{"compound": "Au-Cu compound Au7Cu2", "space_group": "P-31m", "system": "Pd_Au (next to 6 Au and 6 Cu), 1 in 21", "method": "r2SCAN+SOC", "remark": "doubtful", "density of electronic states g(E) within roughly 0.4 eV on either side of the Fermi level [states/eV per atom]": 0.254}
{"compound": "magnesium yttrium tin nitride Mg2YSnN", "space_group": "P4/mmm", "system": "neutral Sn_Mg, 30-atom cell", "method": "DFT (PBEsol)", "density of electronic states g(E) within roughly 0.4 eV on either side of the Fermi level [states/eV per atom]": 0.147}
{"compound": "WNbSi3C5", "space_group": "P3m1", "system": "neutral Vac_C (site 4 of 5), 40-atom cell", "method": "HISS+SOC", "density of electronic states g(E) within roughly 0.4 eV on either side of the Fermi level [states/eV per atom]": 0.176}
{"compound": "niobium sulfide Nb3S", "space_group": "C2", "method": "vdW-DF-C09", "density of electronic states g(E) within roughly 0.4 eV on either side of the Fermi level [states/eV per atom]": 0.649}
{"compound": "β-Ta2N", "system": "Pb_Ta, 1 in 18", "method": "r2SCAN meta-GGA", "density of electronic states g(E) within roughly 0.4 eV on either side of the Fermi level [states/eV per atom]": 0.356}
{"compound": "Nb-Ni-Zn compound NbNi2Zn3", "space_group": "P4/mmm", "system": "Al_Ni, 1 in 8", "method": "r2SCAN meta-GGA", "density of electronic states g(E) within roughly 0.4 eV on either side of the Fermi level [states/eV per atom]": 0.530}
{"compound": "Y2AuZn5", "space_group": "P21/m", "system": "Sn substituting for Zn (6-fold site), 1 in 20", "method": "SG4", "density of electronic states g(E) within roughly 0.4 eV on either side of the Fermi level [states/eV per atom]": 0.525}
{"compound": "Hf2Ti2Al3", "space_group": "Cmmm", "system": "Na substituting for Hf, 1 in 8", "method": "HSE06 hybrid DFT", "density of electronic states g(E) within roughly 0.4 eV on either side of the Fermi level [states/eV per atom]": 0.489}
{"compound": "Ti-Pt compound TiPt", "space_group": "P4/mmm", "system": "neutral Ti_Pt, 32-atom cell", "method": "HSE06 hybrid DFT", "density of electronic states g(E) within roughly 0.4 eV on either side of the Fermi level [states/eV per atom]": 0.678}
{"compound": "Zr-Pd-Sn compound ZrPd14Sn", "space_group": "P4/mmm", "system": "neutral Vac_Pd (site 3 of 5), 32-atom cell", "method": "DFT (PBEsol)", "density of electronic states g(E) within roughly 0.4 eV on either side of the Fermi level [states/eV per atom]": 1.006}
{"compound": "Zn2Ga3Al6", "space_group": "R-3m", "system": "neutral Ga vacancy (site 1 of 2), 44-atom cell", "method": "r2SCAN meta-GGA", "density of electronic states g(E) within roughly 0.4 eV on either side of the Fermi level [states/eV per atom]": 0.334}
{"compound": "Ti4N2PSb", "space_group": "P-6m2", "method": "r2SCAN+rVV10", "density of electronic states g(E) within roughly 0.4 eV on either side of the Fermi level [states/eV per atom]": 0.517}